At the r²SCAN+rVV10 on rev-vdW-DF2 geometries level, an ordered monolayer of the thiol C11H22S (R-SH → RS* + H*, R = undec-10-enyl, H* on a surface anion) on bare wurtzite ZnO(10-10) (2.98 molecules per nm², 1 per cell) (remark: not checked against measurements) shows a monolayer formation energy per molecule from the uncoated substrate and the vapor (negative values favorable) of -2.90 eV.